DFT results

At the rev-vdW-DF2 level, a 2D slab of boron nitride (space group Fmm2) (1 layer) shows an E_vac − E_CBM of 1.6 eV. Experiment gives BN (cubic, F-43m) an electron affinity of -0.3 eV.
At the DFT (PBE) level, CaZn2AsBi (space group P3m1) shows a lattice parameter along the a axis of 4.397 Å and a c lattice constant of 7.365 Å.
At the hybrid DFT (HSE06) level, TaNbTe8 (space group P422) (remark: doubtful: it includes the strain energy of another functional's geometry) shows an E_mix (ref. NbTe4 and TaTe4, both P4/mcc) of -3.767 meV atom⁻¹.
At the DFT (PBE) level, a dhcp cobalt metal(0001) slab (10.1 Å film) shows a net magnetization of 1.6 Bohr magnetons per atom.
According to PET-OMAD-S (machine-learned potential), a W2MoSi6(001) slab (space group C222) (13.2 Å film) has a specific surface energy of 1.9 J m⁻².
According to r2SCAN+D3(BJ), iodine on the tellurium site (I_Te) (site 2 of 2) in Zr2SSe2Te (space group P3m1) (1 in 8) has a lattice parameter along the a axis of 3.713 Å, a c lattice constant of 26.22 Å, an average distance from the impurity site to the 3 nearest atoms of 2.981 Å and a ΔV_atom/V_atom of -0.296 %.
According to DFT (PBEsol), an orthorhombic sodium metatantalate(001) slab (space group Pnma) (10.9 Å film) has a theoretical minimum direct band gap of 2.921 eV. In experiments on bulk NaTaO3 (perovskite, Pnma), the band gap is 4.0 eV (powder, solid-state synthesis at 850 °C).
According to DFT-LDA, neutral hydrogen in an interstitial position (H_i) in TiSnS4 (space group P-3m1) (under -1.2% of biaxial strain in the (0001) plane, 24-atom cell, from the pure elements) (remark: doubtful: it includes the strain energy of another functional's geometry) has a defect formation enthalpy ΔHf of -0.3 eV.
At the DFT-LDA level, a (010) film of PtNiSi2 (about 11 Å thick (on the ordered crystal's own axes), with Al for the outermost Si) shows a near-Fermi-level density of states (DOS, window half-width ≈ 0.2 eV) of 0.436 states/eV per atom.
At the optB88-vdW level, a (001) film of NiSi (about 11 Å thick, with Co for the outermost Ni) shows a near-Fermi-level density of states (DOS, window half-width ≈ 0.2 eV) of 0.377 states/eV per atom.
According to DFT (r2SCAN), a neutral aluminum vacancy (V_Al) (site 3 of 3) in TiWAl6 (space group Cmmm) (32-atom cell) has a near-Fermi-level density of states (DOS, window half-width ≈ 0.4 eV) of 0.340 states/eV per atom.
At the DFT (PBE) level, NaLiPtH4 (space group I-4m2) shows a transverse elastic wave velocity in the polycrystal of 1.526 km/s and a θD from the mean sound velocity of 224.7 K.